Calculated properties

the second intermediate in the aqueous cleavage of the Si-Si bond of SiF3-Si(GeH3)3 (a cluster model of SiGe) by water, 3 further explicit waters, in pure water, associative path; at this point: with the bond broken and a new group on the center
functional: B3LYP-D4/C-PCM
r(Si–Si_leaving): 4.206 angstrom
interatomic distance between Si and O in the new bond: 1.590 angstrom
angle θ between the newly formed bond and the bond to the leaving group (LG): 79 deg